Simulation summary

Task: estimate the r2SCAN result for amorphous SiO2 with one added Na atom (defect charge +1, energetically preferred site of each cell, arithmetic mean over cells) (remark: this method missed its lab check; a learned potential made the glass).
Answer: distance from Na to its nearest atom 2.41 Å